Computed values

Q: What does DFT-PBE give for the gallium aluminum nitride GaAl<sub>2</sub>N<sub>3</sub> in Cm, #8 (Cm site ordering, fraction of unlike pairs = 44%)?
A: The density is 4.166 g/cm³, the mean distance to the nearest neighbour is 1.913 Å, the lattice constant a is 11.58 Å, the lattice constant b is 3.157 Å, the lattice constant c is 7.477 Å and the β of the conventional cell is 104.9 °.

Q: What does DFT (r2SCAN) give for Ge<sub>2</sub>Sb<sub>2</sub>Se<sub>5</sub> in Cm, #8?
A: The volume is 26.7 Å³ per atom.

Q: What does rev-vdW-DF2 give for the platinum oxide PtO<sub>2</sub> in P6<sub>3</sub>mc, #186 (uniaxially strained by -3% along [1-100])?
A: The calculated smallest direct gap is 1.853 eV.

Task: estimate the PW91 result for BiSb<sub>3</sub>Pb<sub>4</sub>O<sub>14</sub> in R-3m, #166.
Answer: calculated band gap 1.27 eV

Task: estimate the DFT-PBE result for Sn<sub>5</sub>S<sub>2</sub>Se<sub>3</sub> in R-3m, #166.
Answer: formation energy -0.42 eV per atom

Task: estimate the MS2 result for a sheet of SnSSe (remark: doubtful).
Answer: mean electron effective mass 0.35 electron masses

Task: estimate the HSEsol result for HfSnS<sub>2</sub>Se<sub>2</sub> in Pm, #6 (+2.4% equibiaxial strain in (100), other strain components zero).
Answer: calculated band gap 0.24 eV

Task: estimate the PBE+D3 result for Na2CuLaCl6 in Fm-3m (at 2 GPa).
Answer: volume 26.5 Å³ per atom